We ran LDA on ordered Sb2Te2Se0.5S0.5 [P2/m, no. 10] (remark: without LO-TO splitting) and found that its ω_max(Γ) is 184 cm⁻¹.
We ran r2SCAN+D3(BJ) on sodium tetrahydrogallate (NaGaH4) [Cmcm, no. 63] (remark: without LO-TO splitting) and found that its ω_max(Γ) is 1928 cm⁻¹.
When MnAl [Pm-3m] (-1.6% biaxial strain in the (110) plane) is calculated with optPBE-vdW (remark: without LO-TO splitting), the ω_max(Γ) is 359 cm⁻¹.
When Zr3Zn2In [P4/mmm] is calculated with PBEsol (remark: without LO-TO splitting), the ω_max(Γ) is 203 cm⁻¹.